Relaxed structures from a DFT study of an O vacancy near the interface of Al2O3 on GaN(0001)

They can include metastable forms and reference structures, such as a clean host or a free molecule. Learned potentials proposed many of the starting structures, and made any amorphous part.

A reaction's end (Al52Ga75H6N75O78, charge +2), relaxed in HSE06:
286
Lattice="11.4785 0 0 -0.4415 11.47 0 -0.3313 -0.3754 23.6772" pbc="T T T"
N 8.728 2.458 0.148
N 2.523 4.015 0.064
N 10.939 4.801 0.13
N 6.963 8.553 0.146
N 0.792 10.107 0.052
N 6.534 0.18 0.236
N 0.323 1.704 0.199
N 4.744 6.281 0.193
N 3.893 9.373 0.18
N 7.856 5.547 0.335
N 1.667 7.073 0.251
N 10.032 7.847 0.291
N 9.147 10.9 0.286
Ga 5.138 1.48 0.688
Ga 2.151 2.207 0.713
Ga 10.486 3.023 0.814
Ga 7.326 3.702 0.754
Ga 4.3 4.474 0.76
Ga 1.231 5.249 0.811
Ga 3.456 7.588 0.836
Ga 5.643 9.843 0.844
Ga 2.541 10.641 0.762
Ga 10.962 11.352 0.819
Ga 8.291 0.715 0.892
Ga 9.656 6.044 0.899
Ga 6.476 6.824 0.893
Ga 0.347 8.381 0.854
Ga 8.68 9.102 0.911
N 5.179 1.454 2.662
N 2.105 2.212 2.673
N 10.493 2.986 2.741
N 7.386 3.736 2.704
N 4.305 4.497 2.71
N 1.222 5.271 2.743
N 2.536 10.632 2.713
N 10.944 11.385 2.748
N 8.279 0.7 2.796
N 9.619 6.033 2.807
N 6.511 6.813 2.8
N 3.425 7.572 2.762
N 0.342 8.342 2.774
N 8.712 9.1 2.818
N 5.641 9.863 2.765
Ga 6.495 0.194 3.389
Ga 3.424 0.946 3.356
Ga 0.35 1.705 3.379
Ga 8.722 2.489 3.407
Ga 5.624 3.221 3.364
Ga 2.543 3.983 3.374
Ga 10.948 4.756 3.428
Ga 7.834 5.514 3.402
Ga 4.736 6.28 3.397
Ga 1.661 7.053 3.41
Ga 10.055 7.827 3.435
Ga 3.86 9.365 3.392
Ga 0.791 10.124 3.417
Ga 9.175 10.893 3.426
Ga 6.949 8.596 3.454
N 6.508 0.187 5.325
N 3.418 0.941 5.304
N 0.34 1.697 5.322
N 8.731 2.475 5.344
N 5.634 3.228 5.306
N 2.534 3.988 5.321
N 7.84 5.521 5.333
N 4.746 6.293 5.33
N 1.654 7.047 5.346
N 3.861 9.361 5.33
N 0.776 10.11 5.348
N 10.938 4.753 5.36
N 10.053 7.818 5.364
N 6.958 8.6 5.375
N 9.175 10.886 5.358
Ga 4.306 4.502 5.946
Ga 11.383 -0.082 6.004
Ga 8.277 0.684 5.984
Ga 5.177 1.45 5.964
Ga 2.097 2.204 5.981
Ga 10.503 2.966 5.995
Ga 7.396 3.741 5.976
Ga 1.221 5.266 6.003
Ga 9.604 6.029 5.988
Ga 6.519 6.803 5.973
Ga 3.42 7.573 5.968
Ga 0.34 8.327 6.006
Ga 8.737 9.101 6.006
Ga 5.623 9.879 5.986
Ga 2.536 10.633 5.982
N -0.087 -0.099 7.947
N 8.281 0.671 7.928
N 5.168 1.45 7.901
N 2.089 2.198 7.932
N 10.51 2.954 7.942
N 7.402 3.741 7.916
N 4.309 4.512 7.878
N 9.598 6.022 7.927
N 6.532 6.819 7.906
N 3.418 7.576 7.906
N 0.34 8.312 7.948
N 8.754 9.095 7.943
N 5.623 9.889 7.922
N 2.523 10.626 7.922
N 1.211 5.262 7.961
Ga 8.731 2.454 8.545
Ga 5.623 3.231 8.516
Ga 2.565 3.979 8.535
Ga 4.76 6.303 8.495
Ga 6.967 8.62 8.534
Ga 3.854 9.365 8.546
Ga 6.501 0.208 8.576
Ga 3.415 0.925 8.575
Ga 0.336 1.665 8.618
Ga 10.898 4.75 8.582
Ga 7.833 5.532 8.567
Ga 1.671 7.057 8.581
Ga 10.057 7.791 8.592
Ga 0.78 10.084 8.616
Ga 9.185 10.883 8.593
N 5.617 3.244 10.444
N 4.774 6.322 10.413
N 6.473 0.262 10.527
N 3.389 0.912 10.524
N 8.738 2.459 10.475
N 2.598 3.973 10.486
N 7.803 5.534 10.525
N 10.059 7.755 10.538
N 6.976 8.671 10.463
N 3.847 9.376 10.479
N 9.206 10.889 10.537
N 0.327 1.625 10.599
N 10.873 4.745 10.552
N 1.696 7.027 10.559
N 0.79 10.015 10.574
Ga 7.385 3.717 11.036
Ga 1.223 5.211 10.988
Ga 2.104 2.202 11.135
Ga 10.476 2.928 11.129
Ga 4.369 4.56 11.058
Ga 6.501 6.871 11.076
Ga 3.486 7.591 11.083
Ga 8.765 9.111 11.094
Ga 5.619 9.93 11.071
Ga 8.275 0.682 11.177
Ga 5.111 1.52 11.174
Ga 0.332 8.231 11.24
Ga 2.527 10.601 11.198
Ga 9.531 6.022 11.26
Ga -0.517 11.265 11.297
H 8.332 0.664 12.719
O 1.141 4.998 12.819
O 6.575 7.384 12.846
O 7.312 3.324 12.851
O 4.815 4.796 12.896
O 3.9 7.526 12.885
O 9.072 8.962 12.923
O 5.312 10.019 12.883
O 4.67 1.975 12.97
O 1.834 2.394 12.966
O 10.43 2.988 13.069
O 9.039 6.143 13.122
O 0.226 7.826 13.139
O -0.25 10.69 13.099
O 2.545 10.799 13.078
Al 5.619 3.314 13.715
Al 0.581 3.535 13.745
Al 8.14 7.67 13.651
Al 8.753 2.884 13.845
Al 5.298 8.416 13.797
Al 4.077 6.084 13.887
Al 0.88 6.364 13.894
Al 4.134 10.91 13.963
Al 10.574 9.177 14.056
Al 2.984 2.304 14.323
Al 1.139 11.059 14.299
O 2.47 6.187 14.724
O 8.709 1.338 14.762
O -0.239 5.254 14.816
O 6.969 8.631 14.845
O 4.131 3.576 14.925
Al 9.392 5.745 14.875
O 5.594 0.467 14.984
O 4.268 9.436 14.987
O 8.962 4.049 15.107
O 5.074 6.872 15.092
O 9.633 7.635 15.092
O 0.498 0.726 15.213
O 3.148 0.684 15.156
O 6.67 2.958 15.185
O 0.718 9.533 15.218
O 9.474 10.255 15.217
O 1.458 3.087 15.273
Al 10.213 0.505 15.354
Al 7.069 1.176 15.562
O 7.556 5.974 15.699
Al 7.983 9.651 15.9
Al 6.507 7.347 16.118
Al 7.464 4.228 16.19
Al 2.511 6.529 16.447
Al 4.552 0.842 16.463
O 7.28 11.093 16.539
Al 0.713 2.019 16.579
Al 4.254 3.943 16.62
Al -0.05 5.161 16.595
Al 4.119 9.188 16.671
O 10.403 1.522 16.794
O 0.797 6.682 16.794
Al 0.968 8.89 16.842
O 9.807 5.833 16.909
O 2.682 8.216 16.874
Al 9.579 7.616 16.989
O 7.962 8.317 17.084
O 6.181 1.444 17.19
O 5.848 4.517 17.203
O 3.834 2.357 17.253
O 3.179 5.192 17.392
O 5.371 8.09 17.389
O 10.745 8.871 17.427
O 0.166 3.655 17.468
O 4.018 10.775 17.48
O 8.524 3.814 17.686
Al 7.148 0.334 18.04
Al 9.532 2.432 17.969
O 1.563 1.434 18.131
O 1.522 9.799 18.456
Al 9.104 5.35 18.563
O 8.497 1.166 18.732
Al 3.203 2.282 18.886
Al 5.741 4.666 18.939
O 9.613 7.138 18.974
Al 5.079 7.71 19.089
Al 10.33 9.387 19.06
Al 1.569 -0.041 19.163
Al 0.312 3.496 19.335
O 5.941 10.773 19.259
O -0.606 11.083 19.26
O 10.548 2.233 19.443
O 2.146 3.678 19.396
O 10.683 4.95 19.43
Al 2.898 5.333 19.368
O 4.624 6.035 19.364
O 8.732 10.127 19.401
Al 4.107 10.658 19.36
O 7.439 5.112 19.501
O 1.626 6.633 19.458
O 3.747 8.826 19.473
O 3.398 0.599 19.601
Al 1.912 8.441 19.643
Al 9.879 0.528 19.657
O 4.821 3.313 19.672
Al -0.269 6.671 19.793
Al 7.157 9.659 19.847
O 6.533 8.056 20.005
O 0.052 8.488 20.065
Al 7.418 4.228 20.988
O 1.576 -0.272 21.124
O 6.895 2.515 21.258
O 0.526 3.664 21.303
O 3.095 5.14 21.305
O 3.984 10.646 21.339
O 9.327 0.634 21.405
O 10.702 6.333 21.538
O 2.003 8.661 21.461
O 3.409 2.294 21.56
Al 5.137 3.011 21.566
O 9.027 3.793 21.56
O 5.854 4.81 21.622
O 7.234 9.799 21.629
Al 3.15 0.463 21.679
H 8.091 7.203 21.724
O 4.81 7.665 21.749
Al 2.225 3.663 21.843
O 10.058 9.317 21.777
Al 0.482 9.631 21.791
Al 10.618 4.556 21.928
Al 6.572 8.153 21.92
Al 8.46 2.084 21.991
Al 4.502 5.92 22.019
Al 3.628 9.024 21.999
Al 9.672 7.606 22.161
Al 8.768 10.485 22.15
H 6.231 -0.267 22.897
H -0.019 1.311 22.858
H 1.344 6.736 22.911
H 7.492 5.314 23.013
N 5.268 2.861 23.624
N 3.08 0.523 23.65

A reaction's end (Al52Ga75H6N75O78, charge +2), relaxed in HSE06:
286
Lattice="11.4785 0 0 -0.4415 11.47 0 -0.3313 -0.3754 23.6772" pbc="T T T"
N 3.434 0.892 -0.002
N 8.77 2.422 0.149
N 2.53 4.009 0.078
N 6.988 8.528 0.108
N 0.822 10.122 0.144
N 6.55 0.156 0.231
N 0.35 1.688 0.215
N 10.987 4.772 0.175
N 4.742 6.28 0.176
N 3.892 9.364 0.15
N 1.689 7.069 0.267
N 10.064 7.836 0.253
N 9.181 10.877 0.265
Ga 5.169 1.473 0.702
Ga 2.171 2.202 0.732
Ga 7.367 3.709 0.685
Ga 6.569 6.712 0.728
Ga 10.502 2.998 0.827
Ga 4.316 4.468 0.756
Ga 1.254 5.247 0.844
Ga 9.587 5.995 0.769
Ga 3.482 7.584 0.841
Ga 5.66 9.809 0.816
Ga 2.585 10.644 0.808
Ga 8.312 0.694 0.873
Ga 0.36 8.358 0.873
Ga 8.705 9.077 0.876
Ga 10.967 11.358 0.862
N 5.195 1.435 2.671
N 2.119 2.201 2.689
N 7.405 3.726 2.658
N 4.314 4.484 2.706
N 9.61 6.014 2.716
N 6.546 6.772 2.685
N 5.654 9.838 2.74
N 2.558 10.621 2.741
N 8.293 0.677 2.783
N 10.508 2.968 2.751
N 1.239 5.263 2.765
N 3.443 7.564 2.762
N 0.355 8.327 2.784
N 8.728 9.084 2.787
N 10.953 11.376 2.776
Ga 5.647 3.212 3.339
Ga 6.512 0.17 3.376
Ga 3.441 0.94 3.371
Ga 0.363 1.698 3.396
Ga 8.728 2.474 3.384
Ga 2.558 3.974 3.382
Ga 10.942 4.755 3.394
Ga 7.848 5.495 3.359
Ga 4.775 6.268 3.351
Ga 1.681 7.043 3.417
Ga 10.056 7.794 3.397
Ga 6.962 8.552 3.395
Ga 3.882 9.35 3.398
Ga 0.802 10.11 3.425
Ga 9.178 10.872 3.423
N 6.516 0.17 5.315
N 3.425 0.931 5.315
N 0.347 1.688 5.335
N 8.733 2.461 5.329
N 5.645 3.216 5.289
N 2.542 3.977 5.328
N 10.937 4.747 5.337
N 7.846 5.508 5.301
N 4.762 6.282 5.299
N 1.664 7.038 5.349
N 10.057 7.799 5.336
N 6.964 8.577 5.331
N 3.871 9.349 5.332
N 0.783 10.098 5.354
N 9.178 10.87 5.355
Ga 4.319 4.494 5.929
Ga 11.386 -0.094 6.001
Ga 8.282 0.673 5.973
Ga 5.189 1.44 5.956
Ga 2.105 2.195 5.989
Ga 10.502 2.96 5.983
Ga 7.403 3.732 5.958
Ga 1.221 5.255 5.991
Ga 9.605 6.017 5.971
Ga 6.529 6.788 5.95
Ga 3.434 7.557 5.957
Ga 0.34 8.313 5.994
Ga 8.738 9.08 5.981
Ga 5.637 9.861 5.969
Ga 2.545 10.62 5.983
N -0.087 -0.108 7.947
N 8.281 0.664 7.921
N 5.171 1.443 7.897
N 2.091 2.189 7.941
N 10.506 2.947 7.936
N 7.402 3.733 7.904
N 4.311 4.503 7.868
N 9.595 6.013 7.913
N 6.532 6.809 7.89
N 3.419 7.564 7.898
N 0.337 8.302 7.94
N 8.75 9.083 7.924
N 5.626 9.878 7.911
N 2.524 10.617 7.923
N 1.207 5.252 7.954
Ga 8.728 2.447 8.541
Ga 5.624 3.223 8.511
Ga 2.564 3.975 8.529
Ga 4.761 6.294 8.484
Ga 6.965 8.61 8.522
Ga 3.856 9.354 8.537
Ga 6.501 0.199 8.57
Ga 3.42 0.916 8.575
Ga 0.333 1.659 8.613
Ga 10.895 4.742 8.573
Ga 7.83 5.523 8.555
Ga 1.669 7.047 8.57
Ga 10.053 7.781 8.577
Ga 0.779 10.074 8.609
Ga 9.182 10.872 8.578
N 5.612 3.24 10.445
N 4.765 6.316 10.405
N 6.465 0.258 10.525
N 3.391 0.904 10.53
N 8.729 2.453 10.478
N 2.59 3.971 10.484
N 10.863 4.74 10.548
N 7.793 5.528 10.515
N 10.049 7.749 10.526
N 6.965 8.666 10.454
N 3.839 9.367 10.473
N 9.199 10.882 10.523
N 0.32 1.623 10.601
N 1.685 7.018 10.555
N 0.784 10.008 10.571
Ga 7.378 3.713 11.04
Ga 1.212 5.205 10.99
Ga 2.103 2.196 11.126
Ga 10.466 2.925 11.127
Ga 4.361 4.556 11.054
Ga 6.49 6.866 11.064
Ga 3.476 7.583 11.075
Ga 8.754 9.105 11.077
Ga 5.607 9.927 11.068
Ga 8.268 0.671 11.176
Ga 5.108 1.52 11.183
Ga 9.518 6.019 11.248
Ga 0.32 8.224 11.23
Ga 2.52 10.592 11.2
Ga -0.526 11.259 11.283
H 8.323 0.635 12.717
O 1.106 4.991 12.829
O 6.537 7.375 12.836
O 7.307 3.345 12.867
O 4.788 4.8 12.895
O 3.865 7.521 12.885
O 9.042 8.957 12.909
O 5.273 10.028 12.878
O 4.667 1.998 12.988
O 1.857 2.389 12.959
O 10.425 3.001 13.081
O 9.006 6.136 13.112
O 0.19 7.82 13.131
O -0.271 10.686 13.09
O 2.519 10.792 13.086
Al 8.1 7.671 13.637
Al 5.613 3.344 13.734
Al 0.599 3.498 13.723
Al 5.257 8.424 13.785
Al 8.75 2.927 13.866
Al 4.043 6.077 13.892
Al 0.854 6.366 13.895
Al 10.539 9.187 14.035
Al 4.108 10.93 13.976
Al 3.006 2.323 14.334
Al 1.111 11.039 14.299
O 2.438 6.194 14.732
O 8.693 1.373 14.757
O 6.914 8.646 14.812
O -0.273 5.333 14.864
Al 9.377 5.761 14.858
O 5.591 0.484 14.987
O 4.148 3.612 14.967
O 4.243 9.448 14.993
O 8.947 4.08 15.148
O 5.033 6.869 15.099
O 9.535 7.633 15.083
O 0.485 0.722 15.204
O 3.154 0.688 15.154
O 6.655 3.007 15.22
O 0.652 9.504 15.22
O 9.432 10.274 15.184
Al 10.196 0.522 15.339
O 1.459 3.083 15.253
Al 7.054 1.217 15.563
O 7.528 6.007 15.76
Al 7.919 9.698 15.842
Al 6.447 7.377 16.119
Al 7.45 4.261 16.256
Al 4.544 0.855 16.469
Al 2.534 6.53 16.456
O 7.271 11.141 16.521
Al 0.712 2.035 16.564
Al -0.095 5.221 16.645
Al 4.345 3.958 16.684
Al 4.077 9.205 16.678
O 10.394 1.544 16.774
O 0.813 6.719 16.844
Al 0.877 8.761 16.816
O 2.649 8.231 16.879
O 9.789 5.873 17.017
Al 9.394 7.605 16.95
O 7.843 8.405 17.056
O 6.173 1.467 17.197
O 3.841 2.365 17.253
O 0.169 3.678 17.443
O 5.917 4.503 17.373
O 3.233 5.215 17.4
O 5.308 8.088 17.4
O 10.626 8.789 17.406
O 4.004 10.788 17.493
O 8.502 3.809 17.739
Al 7.145 0.358 18.032
Al 9.526 2.43 17.966
O 1.554 1.45 18.108
O 1.427 9.786 18.459
O 8.514 1.147 18.731
Al 9.031 5.264 18.688
Al 3.264 2.3 18.905
O 9.054 7.077 18.986
Al 10.399 9.442 19.014
Al 1.59 -0.006 19.141
Al 5.061 7.699 19.105
Al 5.872 4.593 19.176
Al 0.348 3.496 19.296
H 8.203 7.372 19.343
O 5.943 10.801 19.26
O -0.581 11.117 19.276
O 10.559 2.262 19.422
O 2.173 3.681 19.355
O 10.746 5.04 19.358
Al 2.999 5.292 19.362
O 4.689 6.011 19.406
O 8.773 10.096 19.408
Al 4.109 10.673 19.37
O 1.777 6.619 19.498
O 3.728 8.842 19.488
O 3.379 0.594 19.587
Al 1.881 8.453 19.607
Al 9.902 0.559 19.668
O 4.809 3.231 19.687
O 7.526 5.03 19.818
Al 7.171 9.712 19.848
Al 0.021 6.519 19.937
O -0.045 8.259 19.85
O 6.569 8.079 19.967
O 1.567 -0.181 21.178
O 0.562 3.67 21.264
O 3.035 5.155 21.305
O 3.972 10.663 21.335
O 9.357 0.633 21.394
O 6.927 2.643 21.433
O 1.912 8.737 21.421
O 3.413 2.298 21.579
Al 5.163 3.014 21.593
O 9.151 3.745 21.584
Al 7.468 4.496 21.609
O 5.682 4.801 21.562
O 10.808 6.279 21.583
H 8.206 7.32 21.64
O 7.273 9.812 21.619
Al 3.162 0.495 21.717
O 4.804 7.692 21.705
O 10.199 9.353 21.745
Al 2.238 3.66 21.866
Al 6.59 8.168 21.907
Al 8.504 2.11 21.977
Al 10.676 4.49 22.007
Al 4.434 5.945 22.007
Al 3.593 9.033 21.965
Al 0.531 9.791 21.956
Al 9.787 7.619 22.127
Al 8.829 10.479 22.129
H 6.245 -0.268 22.891
H 0.003 1.291 22.875
H 1.353 6.709 22.928
N 5.268 2.848 23.65
N 7.56 5.091 23.587
